## gas-phase protolysis of the niobium complex Nb(N(CH3)2)5 by H2O2 to give Nb(N(CH3)2)4(OOH) + HN(CH3)2
ωB97X-D3(BJ) results
interatomic distance R(Nb-O) of the newly created bond in the first product: 2.01 angstrom
Mayer bond order of the first product's new niobium–oxygen bond: 1.09
Hirshfeld charge q(Nb) in the first product: 0.84 e
interatomic distance R(H-N) of the newly created bond in the second product: 1.01 angstrom
MBO(H–N) for the new bond in the second product: 0.98